When MgPu2Cl6 [C2/m] is calculated with r2SCAN+rVV10, the energy above the convex hull is 118 meV/atom, the energy of cohesion is 4.10 eV/atom, the mass per unit volume is 5.11 g/cm3 and the formation energy per atom including spin-orbit coupling is -2.158 eV/atom.

When Ba2Zn4Sn3Bi [P-4m2] is calculated with r2SCAN meta-GGA, the Fermi-level density of states is 0.20 per eV per atom.

When La3AlSe6 [Cmc21] is calculated with r2SCAN+rVV10, the energy above the convex hull is 24 meV/atom, the energy of cohesion is 5.28 eV/atom and the mass per unit volume is 5.22 g/cm3.

We ran r2SCAN meta-GGA on Zn8TeSe7 [F-43m] and found that its occupation n_3d per Zn atom is 10, its zinc 3d band centre (filled states only, valence band top at zero) is -6.58 eV, its occupation n_5s per Te atom is 1.9, its tellurium 5s band centre (filled states only, valence band top at zero) is -10.90 eV, its occupation n_5p per Te atom is 5.1 and its tellurium 5p band centre (filled states only, valence band top at zero) is -2.06 eV.

We ran r2SCAN+rVV10 on CsPbBeCl5 [C2/c] and found that its occupation n_5p per Cs atom is 6.0, its cesium 5p band centre (filled states only, valence band top at zero) is -6.54 eV, its occupation n_6s per Pb atom is 2.0, its lead 6s band centre (filled states only, valence band top at zero) is -6.10 eV, its occupation n_6p per Pb atom is 1.2 and its occupation n_3p per Cl atom is 5.5.

When AuAsSe [P21/c] is calculated with r2SCAN+rVV10, the energy above the convex hull is 21 meV/atom, the energy of cohesion is 3.27 eV/atom, the mass per unit volume is 8.14 g/cm3 and the formation energy per atom including spin-orbit coupling is -0.086 eV/atom.

We ran r2SCAN+rVV10 on Ag3InCl8 [C2/m] and found that its d ln μ/d ln V of the magnetic moment μ is 0.33 and its incompressibility K is 20.8 GPa.

We ran r2SCAN+U on ZnMn2(PO4)2·H2O [P21/c] and found that its occupation n_3d per Zn atom is 9.9, its zinc 3d band centre (filled states only, valence band top at zero) is -5.20 eV, its occupation n_3d per Mn atom is 5.2, its manganese 3d band centre (filled states only, valence band top at zero) is -1.97 eV, its occupation n_1s per H atom is 0.4 and its hydrogen 1s band centre (filled states only, valence band top at zero) is -8.23 eV.

We ran r2SCAN meta-GGA on Ba2Ir5B4 [Fmmm] (remark: metallic, and in good metals electrons carry most of the heat) and found that its B/G is 1.80, its longitudinal wave speed c_L is 4.96 km/s, its v_t is 2.80 km/s, its average acoustic velocity is 3.11 km/s, its θ_D is 374 K and its glass limit of κ_lat is 0.96 W/m-K.

When CsNa2PS4 [I-42m] is calculated with r2SCAN+rVV10, the unsigned quadrupole coupling constant (QCC) of Na is 2.86 MHz, the max. NQR freq. (Na) is 1.43 MHz, the electric field gradient V_zz at P is 0.157 ×10²¹ V/m², the phosphorus electric field gradient (EFG) asymmetry parameter is 0.00, the electric field gradient V_zz at S is 19.4 ×10²¹ V/m² and the sulfur electric field gradient (EFG) asymmetry parameter is 0.07.

When L21 Ni2HfGa is calculated with r2SCAN meta-GGA, the unscreened Drude plasma energy is 4.38 eV, the lowest bulk plasmon energy is 16.51 eV, the opaque-surface solar absorptance α_sol is 47 %, the light transmittance τ_v of a 10 nm layer is 30 % and the mean imaginary part of the interband dielectric function from 800 to 2500 nm is 28.

When CoFe3Cr2(PO4)6 [R3] is calculated with r2SCAN+U, the energy above the convex hull is 53 meV/atom and the mass per unit volume is 3.55 g/cm3.

When Hf7Co2As2 [Imm2] is calculated with r2SCAN meta-GGA, the plasma energy ħω_p is 3.04 eV, the square root of the mean-square Fermi velocity is 3.15 ×10⁵ m/s, the ρλ is 18.0 ×10⁻¹⁶ Ω m², the ω_p,min is 1.25 eV, the max. plasma freq. is 4.89 eV and the resistivity–mean free path product along the best axis is 7.31 ×10⁻¹⁶ Ω m².

We ran r2SCAN shifted to the HSE06 gap on GaAl7N8 [Cm] and found that its absorption threshold for vertical transitions at α = 1 μm⁻¹ is 5.29 eV, its calculated offset of the absorption onset above the band gap is 0.07 eV, its absorption threshold for vertical transitions at α = 10 μm⁻¹ is 6.08 eV, its direct optical absorption coefficient α at λ = 589 nm is 0.00 per μm and its ideal solar cell efficiency η (thickness L = 0.5 μm, direct absorption) is 0.0 %.

When Y3Cu2Sn4 [C2/m] is calculated with r2SCAN meta-GGA, the imaginary part of the interband dielectric function at 0.5 eV is 35, the imaginary part of the interband dielectric function at 0.75 eV is 28, the imaginary part of the interband dielectric function at 1 eV is 21, the imaginary part of the interband dielectric function at 1.25 eV is 21, the imaginary part of the interband dielectric function at 1.5 eV is 25 and the imaginary part of the interband dielectric function at 2 eV is 21.

We ran r2SCAN+rVV10 on PtTe2Se2 [C2/m] and found that its electric field gradient V_zz at Te is 42.9 ×10²¹ V/m², its tellurium electric field gradient (EFG) asymmetry parameter is 0.84, its electric field gradient V_zz at Se is -38.5 ×10²¹ V/m² and its selenium electric field gradient (EFG) asymmetry parameter is 0.86.

We ran r2SCAN shifted to the HSE06 gap on TiO(SeO4) [Pnma] and found that its real part of the refractive index for E ∥ a at 589 nm is 1.87, its index of refraction along b at a wavelength of 589 nm is 2.07 and its RI at 589 nm (along c) is 1.92.

We ran r2SCAN meta-GGA on La3Co7Ni2 [R-3m] and found that its d_NN(Co–Co) is 2.46 angstrom, its distance between the nearest cobalt and nickel atoms is 2.49 angstrom, its distance between the nearest lanthanum and nickel atoms is 2.86 angstrom and its distance between the nearest lanthanum and cobalt atoms is 2.94 angstrom.

We ran r2SCAN meta-GGA on Ca3Pt4Al4 [I-43m] and found that its occupation n_5d per Pt atom is 9.3, its DOS-weighted average of E − E_F over occupied Pt 5d states is -3.56 eV, its occupation n_3p per Al atom is 2.4 and its DOS-weighted average of E − E_F over occupied Al 3p states is -3.42 eV.

We ran r2SCAN meta-GGA on La2AlSn2 [Immm] and found that its unsigned quadrupole coupling constant (QCC) of Al is 7.03 MHz, its max. NQR freq. (Al) is 2.01 MHz, its electric field gradient V_zz at Sn is -19.9 ×10²¹ V/m² and its tin electric field gradient (EFG) asymmetry parameter is 0.93.

We ran HSE06 hybrid DFT on Cs2BiSb2 [Fmmm] and found that its calculated bandgap is 0.44 eV.

We ran r2SCAN+rVV10 on K3HPo [Pm-3m] and found that its DOS effective mass m_d* of the conduction band is 0.46 m_e, its effective conduction band density of states (300 K) is 8e+18 per cm³, its energy separation between the two lowest conduction bands is 0.52 eV, its hole effective mass is 1.3 m_e, its DOS effective mass m*_DOS (holes) is 4.5 m_e and its effective density of states at the valence band edge at 300 K is 2.4e+20 per cm³.

We ran r2SCAN meta-GGA on triclinic bismuth niobate and found that its mean net atomic charge of Bi from Bader analysis is 2.03 e, its mean net atomic charge of Nb from Bader analysis is 2.86 e and its mean net atomic charge of O from Bader analysis is -1.22 e.

When PdAgZnGa [F-43m] is calculated with r2SCAN meta-GGA, the palladium 4d density of states at the Fermi energy per eV per palladium atom is 0.21, the silver 4d density of states at the Fermi energy per eV per silver atom is 0.056, the zinc 3d density of states at the Fermi energy per eV per zinc atom is 0.007, the gallium 4s density of states at the Fermi energy per eV per gallium atom is 0.099 and the gallium 4p density of states at the Fermi energy per eV per gallium atom is 0.44.